Simulation summary

PBEsol run on SnGaCa2(010) surface (space group Amm2, No. 38), film thickness 6.8 Å finished: theoretical bandgap energy = 0.00 eV
PBE run on Si3Ge3N8 (space group R-3m, No. 166) finished: theoretical bandgap energy = 1.66 eV